DFT results

crystal; symmetry; method; bulk modulus [GPa]
Cd3HgSTe3; P3m1; Stillinger-Weber (force field); 47
AgNaSn2Cl6; R3; GGA-PBEsol; 18